First-principles data

[r2SCAN] rhombohedral Sc2InAlN4 (R-3m): hole mass (harmonic mean over directions) = 0.647 m_e
[r2SCAN+SOC] orthorhombic NbRh2Hg (Fmmm): density of states within about 0.4 eV of the Fermi level = 0.419 states/eV per atom
[rVV10] W3MoSe8 (P-6m2), -1.2% biaxial strain in the (0001) plane: energy relative to the unstrained cell = 4.015 meV/atom, mean in-plane stress, positive in tension = -2.557 GPa
[r2SCAN+rVV10] YCoSi (P4/nmm): volume = 17.2 Å³/atom